Pt2Mo-type Ni2V (#71) (uniaxial strain ∥ [010]: -2%) was studied in MS2, where its density of states within about 0.2 eV of the Fermi level equals 0.830 states/eV per atom and its mean Fermi velocity equals 3.474 10⁵ m/s.
Fe (Fm-3m) was studied in DFT-r2SCAN (remark: doubtful), where its density of states within about 0.2 eV of the Fermi level equals 1.594 states/eV per atom, its mean Fermi velocity equals 3.793 10⁵ m/s, its shear modulus (Hill average) equals 184.3 GPa, its Young's modulus (Hill average) equals 462.7 GPa, its elastic constant C11 equals 455.7 GPa and its elastic constant C12 equals 245.3 GPa. In the lab, Fe (Im-3m) shows a shear modulus of 81.6 GPa (293 K) and a Young's modulus of 211 GPa (electrolytic iron).